r²SCAN ΔSCF on r²SCAN+rVV10 geometries run on pristine rhodium (111) substrate, surface Rh atom (bonded to 9 Rh, and to O of the adsorbate; 0.1 Å above the adsorbate-free surface's top heavy atom; one of 4 alike) beside reacted RuO4 (split into O3Ru (on Rh) and O (on Rh)), adsorbed at an areal density of 1.01/nm² (remark: its lab check passed, but had no case like this; other products may be lower) finished: core-level Rh 3d5/2 binding energy (from the Fermi level, calibrated to one measured line) = 307.19 eV, core-level Rh 3d5/2 binding-energy shift (relative to the substrate's own line) = -0.03 eV, initial-state part of the Rh 3d5/2 shift (relative to the substrate's own line) = -0.13 eV, final-state (screening) part of the Rh 3d5/2 shift (relative to the substrate's own line) = 0.10 eV